Computed values

Task: estimate the r2SCAN+rVV10 result for Cu4/(NH2 + H)/Si(100)-(2×1) (one pair on each dimer, all NH2 on the same side of the row) (remark: this method missed its lab check; reactions weren't searched for, so a lower one may exist).
Answer: relative energy of the surface-bond-cleaving geometry versus the lowest-lying intact geometry -0.89 eV

Q: What does RPBE on r2SCAN geometries give for glide on (111) with slip vector 1/2[1-10] in cubic niobium carbide (space group #225) (remark: not checked against measurements)?
A: The γ_us (normal relaxation only) is 2331 mJ/m².

Task: estimate the r2SCAN result for an In atom (neighbours O at 2.14, 2.15, 2.16, 2.17, 2.23 and 2.35 Å; nearest metal In at 2.96 Å; 5.13 Å from the defect) at an O vacancy (charge +1; the missing O was bonded to 1 In, 1 Ga and 2 Zn; nearest metals Ga at 1.9 Å, Zn at 2.2 Å, Zn at 2.3 Å, In at 2.5 Å and Zn at 3.3 Å) in InGaZnO4 in the amorphous phase (remark: not checked against measurements; a learned potential made the glass; it may ionize in a larger cell; this method's Ga and In couplings were 30 to 70% too small in two measured radicals; the isotropic part lacks core polarization; this form is never the stable one in HSE06).
Answer: isotropic hyperfine constant A_iso of ¹¹⁵In 152 MHz, weakest principal hyperfine coupling to the indium-115 nucleus 150 MHz, principal value of A(¹¹⁵In) with the second-largest magnitude 150 MHz and largest-magnitude principal value of the ¹¹⁵In hyperfine tensor 157 MHz

Q: What does r2SCAN+rVV10 give for a free-standing (111) film of 3 cation layers cut from polar orthorhombic (Pca21) HfO2 (polar axis c, 1×2 cell, with 1 × (O²⁻ added on the positive face and O²⁻ taken off on the negative face) per 90 Å² cell) (remark: not checked against measurements)?
A: The surface energy (mean of both faces) is 1.7 J/m², the ΔE vs. bulk monoclinic (P21/c) is 832.3 meV per cation, the total energy of the corresponding bulk phase relative to the bulk m-phase (P21/c) is 44.8 meV per cation, the energy change relative to the bare film per pair of surface charges added (negative = favorable) is 0.070 eV, the ΔE_vac (P+ surface minus P− surface) is 0.21 eV and the IP − IP_bare (each from the bulk valence band edge and averaged over both faces) is -0.04 eV.